At the HISS level, an O vacancy near the interface of SiO2 on Si(001) (model 3) (5.6 Å into the amorphous SiO2 from interface 1, at a site bonded to 2 Si) (remark: one site in one model; one charge is only metastable; the same calculation in HSE06 missed its lab check) shows a thermodynamic charge-state transition energy (+2/0) from the top of the silicon valence band of -0.55 eV. According to HSE06 hybrid DFT, interstitial oxygen near the interfaces of a HfO2/SiO2 bilayer dielectric on Si(001) (SiO2/Si(001) interface 1 (upper Si face), 1.1 Å into the a-SiO2, bound to 2 Si in the 0 charge state and 2 Si in the -2 state) (remark: one site in one model; one charge is only metastable; the defect moves or rebonds away from this site; not converged with the cell's size; its depth differs with its charge; this method missed its lab check) has a thermodynamic charge-state transition energy (0/-1) from the top of the silicon valence band of 5.48 eV, an Ec − E(0/-1), Si of -4.35 eV, a Fermi level above the amorphous SiO2 VBM at which charge states 0 and -1 have equal formation energy of 9.35 eV, an EC − Et (0/-1, a-SiO2) of -1.88 eV, a Fermi level above the amorphous HfO2 VBM at which charge states 0 and -1 have equal formation energy of 8.68 eV and an EC − Et (0/-1, a-HfO2) of -3.12 eV.